{"formula": "cesium magnesium rhodium chloride (CsMgRhCl₆)", "sg": "P312, trigonal", "xc": "r2SCAN+rVV10", "nearest neighbours (Rh–Cl) [Å]": 2.35, "nearest neighbours (Mg–Cl) [Å]": 2.49, "nearest neighbours (Cs–Cl) [Å]": 3.41}
{"formula": "americium rhenium oxide (Am₂ReO₅)", "sg": "I4/m, tetragonal", "xc": "r2SCAN", "nearest neighbours (Re–O) [Å]": 1.93, "nearest neighbours (Am–O) [Å]": 2.35}
{"formula": "Ge1 Pt1 S3", "sg": "C2/m, monoclinic", "xc": "r2SCAN+rVV10", "nearest neighbours (Ge–S) [Å]": 2.23, "nearest neighbours (Pt–S) [Å]": 2.32}
{"formula": "Cu-Ag-Au-Zn compound CuAgAuZn₃", "sg": "P2₁/m, monoclinic", "xc": "r2SCAN", "nearest neighbours (Cu–Zn) [Å]": 2.53, "nearest neighbours (Zn–Zn) [Å]": 2.61, "nearest neighbours (Au–Zn) [Å]": 2.69, "nearest neighbours (Ag–Zn) [Å]": 2.70}
{"formula": "Y-Rh-Au compound Y₂RhAu", "sg": "P4/mmm, tetragonal", "xc": "r2SCAN", "nearest neighbours (Y–Rh) [Å]": 2.98, "nearest neighbours (Y–Au) [Å]": 3.09}
{"formula": "RbSrAsS4", "sg": "P21/m", "xc": "r2SCAN+rVV10", "nearest neighbours (As–S) [Å]": 2.16, "nearest neighbours (Sr–S) [Å]": 3.00, "nearest neighbours (Rb–S) [Å]": 3.41}
{"formula": "yttrium scandium tungsten carbide (YScW₂C₃)", "sg": "Cm, monoclinic", "xc": "r2SCAN", "nearest neighbours (W–C) [Å]": 2.03, "nearest neighbours (Sc–C) [Å]": 2.31, "nearest neighbours (Y–C) [Å]": 2.45}
{"formula": "InGa2Sn4", "sg": "Cmmm", "xc": "r2SCAN", "nearest neighbours (Ga–Ga) [Å]": 2.55, "nearest neighbours (Ga–Sn) [Å]": 2.82, "nearest neighbours (In–Sn) [Å]": 3.17}